[r2SCAN] WFeCo₂ in P4/mmm, tetragonal: volume-normalized absorption cross section of a small nanosphere in water (400–700 nm) = 7.4 μm²/μm³, volume-normalized absorption cross section of a small nanosphere in water (700–1350 nm) = 2.0 μm²/μm³
[r2SCAN] V₂PdPt in Cmmm, orthorhombic: volume-normalized absorption cross section of a small nanosphere in water (400–700 nm) = 10 μm²/μm³, volume-normalized absorption cross section of a small nanosphere in water (700–1350 nm) = 4.3 μm²/μm³
[r2SCAN] Zr₂CBi in R3̄m, rhombohedral: volume-normalized absorption cross section of a small nanosphere in water (400–700 nm) = 17 μm²/μm³, volume-normalized absorption cross section of a small nanosphere in water (700–1350 nm) = 6.1 μm²/μm³
[r2SCAN] Y₂Pd₅Ga₅ in Pmmm, orthorhombic: volume-normalized absorption cross section of a small nanosphere in water (400–700 nm) = 24 μm²/μm³, volume-normalized absorption cross section of a small nanosphere in water (700–1350 nm) = 5.4 μm²/μm³
[r2SCAN] Ta₅RhIr₄ in P4/mmm, tetragonal: volume-normalized absorption cross section of a small nanosphere in water (400–700 nm) = 8.8 μm²/μm³, volume-normalized absorption cross section of a small nanosphere in water (700–1350 nm) = 8.2 μm²/μm³
[r2SCAN+rVV10] Y₃Te₂S in C2/m, monoclinic: volume-normalized absorption cross section of a small nanosphere in water (400–700 nm) = 27 μm²/μm³, volume-normalized absorption cross section of a small nanosphere in water (700–1350 nm) = 8.3 μm²/μm³
[r2SCAN] La₂Ru₃PtGe₄ in P4̄m2, tetragonal: volume-normalized absorption cross section of a small nanosphere in water (400–700 nm) = 15 μm²/μm³, volume-normalized absorption cross section of a small nanosphere in water (700–1350 nm) = 7.2 μm²/μm³
[r2SCAN] Sc₂RhGa₅ in I4/mmm, tetragonal: volume-normalized absorption cross section of a small nanosphere in water (400–700 nm) = 14 μm²/μm³, volume-normalized absorption cross section of a small nanosphere in water (700–1350 nm) = 4.5 μm²/μm³
[r2SCAN] HfZrAu in I4mm, tetragonal: volume-normalized absorption cross section of a small nanosphere in water (400–700 nm) = 13 μm²/μm³, volume-normalized absorption cross section of a small nanosphere in water (700–1350 nm) = 4.7 μm²/μm³
[r2SCAN] YScAg₂ in P4/mmm, tetragonal: volume-normalized absorption cross section of a small nanosphere in water (400–700 nm) = 30 μm²/μm³, volume-normalized absorption cross section of a small nanosphere in water (700–1350 nm) = 8.8 μm²/μm³
[r2SCAN] Ta₂RhAu in I4/mmm, tetragonal: volume-normalized absorption cross section of a small nanosphere in water (400–700 nm) = 15 μm²/μm³, volume-normalized absorption cross section of a small nanosphere in water (700–1350 nm) = 4.1 μm²/μm³
[r2SCAN] Sc4PdGa3 in Pmm2: volume-normalized absorption cross section of a small nanosphere in water (400–700 nm) = 21 μm²/μm³, volume-normalized absorption cross section of a small nanosphere in water (700–1350 nm) = 5.7 μm²/μm³
[r2SCAN] Sc₂IrGa₃ in Fmmm, orthorhombic: volume-normalized absorption cross section of a small nanosphere in water (400–700 nm) = 13 μm²/μm³, volume-normalized absorption cross section of a small nanosphere in water (700–1350 nm) = 5.1 μm²/μm³
[r2SCAN] TiCrMn in Imma, orthorhombic: volume-normalized absorption cross section of a small nanosphere in water (400–700 nm) = 9.5 μm²/μm³, volume-normalized absorption cross section of a small nanosphere in water (700–1350 nm) = 2.9 μm²/μm³
[r2SCAN] ZrRhAu₂ in P4/nmm, tetragonal: volume-normalized absorption cross section of a small nanosphere in water (400–700 nm) = 12 μm²/μm³, volume-normalized absorption cross section of a small nanosphere in water (700–1350 nm) = 6.5 μm²/μm³
[r2SCAN] Hf₈Pd₃Zn in P4/mmm, tetragonal: volume-normalized absorption cross section of a small nanosphere in water (400–700 nm) = 13 μm²/μm³, volume-normalized absorption cross section of a small nanosphere in water (700–1350 nm) = 5.0 μm²/μm³
[r2SCAN] Y₂Rh₅P₂ in P4/mmm, tetragonal: volume-normalized absorption cross section of a small nanosphere in water (400–700 nm) = 16 μm²/μm³, volume-normalized absorption cross section of a small nanosphere in water (700–1350 nm) = 4.0 μm²/μm³
[r2SCAN] Ni2In-type EuH₂: volume-normalized absorption cross section of a small nanosphere in water (400–700 nm) = 13 μm²/μm³, volume-normalized absorption cross section of a small nanosphere in water (700–1350 nm) = 8.5 μm²/μm³
[r2SCAN] BaIr2Sb2 in P21/m: volume-normalized absorption cross section of a small nanosphere in water (400–700 nm) = 24 μm²/μm³, volume-normalized absorption cross section of a small nanosphere in water (700–1350 nm) = 6.1 μm²/μm³
[r2SCAN] Sc₂RhCu in Fm3̄m, cubic: volume-normalized absorption cross section of a small nanosphere in water (400–700 nm) = 23 μm²/μm³, volume-normalized absorption cross section of a small nanosphere in water (700–1350 nm) = 8.4 μm²/μm³
[r2SCAN+rVV10] La₂Y₂S₃ in C2/m, monoclinic: volume-normalized absorption cross section of a small nanosphere in water (400–700 nm) = 37 μm²/μm³, volume-normalized absorption cross section of a small nanosphere in water (700–1350 nm) = 7.3 μm²/μm³
[r2SCAN] Sc₆PS₅ in C2/m, monoclinic: volume-normalized absorption cross section of a small nanosphere in water (400–700 nm) = 38 μm²/μm³, volume-normalized absorption cross section of a small nanosphere in water (700–1350 nm) = 7.7 μm²/μm³
[r2SCAN] Y2CoInC in P4/mmm: volume-normalized absorption cross section of a small nanosphere in water (400–700 nm) = 17 μm²/μm³, volume-normalized absorption cross section of a small nanosphere in water (700–1350 nm) = 6.9 μm²/μm³
[r2SCAN] Ca2Ag2Si in Immm: volume-normalized absorption cross section of a small nanosphere in water (400–700 nm) = 22 μm²/μm³, volume-normalized absorption cross section of a small nanosphere in water (700–1350 nm) = 4.1 μm²/μm³